Computed values

Formula & System & Functional & Remark & Defect concentration for a 10% reduction in lattice thermal conductivity at 300 K [cm^-3] & Defect concentration for a 50% reduction in lattice thermal conductivity at 300 K [cm^-3] \\
\hline
4H-SiC & substitutional La on the Si site (La$_{Si}$), orientation-averaged, quasicubic silicon position in the 4H lattice, uncharged, 1 unpaired e⁻ & HSE06 (partly with r2SCAN force constants) + T-matrix and Boltzmann transport & the same calculation in r2SCAN missed its lab check; leaves out scattering by the defect's spin or reorientation; from a small supercell, whose images affect the defect strongly; the force constants are rough & 9e+17 & 2.2e+19 \\